Computed values

Sn5Se4 [P21/c, No. 14], (010) slab, 5.7 Å film by HSE06 (remark: doubtful: it includes the strain energy of another functional's geometry) => surface energy σ 0.3 J/m²
AlB5N6 [C2], (100) surface, 7.9 Å film by r2SCAN+rVV10 (remark: doubtful: it includes the strain energy of another functional's geometry) => surface energy σ 2.6 J/m²
In5N3As2 [R-3m], (11-20) surface, 6.9 Å film by r2SCAN => surface energy σ 0.5 J/m²
Ga2CuAsSe2 [Cmc21, No. 36], (010) slab, 10.3 Å film by MACE-MPA-0 (machine-learned potential) => surface energy σ 0.3 J/m²
FePtNi [C2], (100) surface, 8.5 Å film by SevenNet-0 (machine-learned potential) => surface energy σ 1.5 J/m²
Cr2MnAg2S6 [C2/m, No. 12], (010) slab, 10.2 Å film by PET-OMat-S (machine-learned potential) => surface energy σ 0.5 J/m²
Ni3Sn-type La3Al [P63/mmc], (0001) surface, 8.1 Å film by SevenNet-0 (machine-learned potential) => surface energy σ 0.5 J/m²
AlNiSc2 [P4/mmm, No. 123], (110) slab, 11.3 Å film by HSE06 (remark: doubtful: it includes the strain energy of another functional's geometry) => surface energy σ 1.4 J/m²
Sn6CuAu3Pd2 [P-3m1, No. 164], (10-10) slab, 3.6 Å film by r2SCAN => surface energy σ 0.7 J/m²
CaCrO3 [Pnma], (001) surface, 10.5 Å film by r2SCAN+rVV10 (remark: not the ground state; doubtful: it includes the strain energy of another functional's geometry) => surface energy σ 1.4 J/m²
AlCu2BS4 [I-4, No. 82], (100) slab, 12.7 Å film by HSE06 (remark: doubtful: the cells may differ in a second way, such as a distortion that only some of them made, so their differences needn't come from the stated change) => surface energy σ 1.0 J/m²
Fe3As [Pm-3m, No. 221], (111) slab, 4.1 Å film by HSEsol (remark: doubtful: it includes the strain energy of another functional's geometry) => surface energy σ 1.5 J/m²
NiPtTa4 [P4/mcc, No. 124], (101) slab, 5.9 Å film by EAM (force field) => surface energy σ 2.2 J/m²
YNi2Al2 [I4/mmm], (100) surface, 7.9 Å film by PET-OMat-S (machine-learned potential) => surface energy σ 1.5 J/m²
Ga2In3P2Sb3 [R3m, No. 160], (11-20) slab, 6.5 Å film by PET-OMAD-S+D3(BJ) (machine-learned potential) => surface energy σ 0.7 J/m²
Pu2O2S [P-3m1, No. 164], (11-20) slab, 7.6 Å film by r2SCAN (remark: doubtful: the cell isn't fully relaxed) => surface energy σ 1.1 J/m²
MgBa3Ge2 [Ibam, No. 72], (010) slab, 7.7 Å film by HSE06 (remark: doubtful: it includes the strain energy of another functional's geometry) => surface energy σ 0.4 J/m²
CoNb2 [I4/mcm, No. 140], (101) slab, 7.7 Å film by HSE06 (remark: doubtful: it includes the strain energy of another functional's geometry) => surface energy σ 2.8 J/m²
ZnSr2NAs [P21/m, No. 11], (100) slab, 13.0 Å film by PBEsol+U (remark: doubtful: it includes the strain energy of another functional's geometry) => surface energy σ 0.6 J/m²
La2Al2Se [R-3m], (10-11) surface, 14.9 Å film by N12 (remark: doubtful: it includes the strain energy of another functional's geometry) => surface energy σ 1.3 J/m²
PdCs2S2 [Immm, No. 71], (010) slab, 7.4 Å film by r2SCAN => surface energy σ 0.4 J/m²
Zn3Pd2PtZr3 [P-62m, No. 189], (10-10) slab, 12.3 Å film by PET-OMat-S (machine-learned potential) => surface energy σ 1.6 J/m²
CoFe4Mn [P3m1, No. 156], (11-20) slab, 4.9 Å film by MEAM (force field) => surface energy σ 2.2 J/m²
KScRu2O6 [Imm2], (100) surface, 5.6 Å film by HSE06 (remark: doubtful: it includes the strain energy of another functional's geometry) => surface energy σ 0.5 J/m²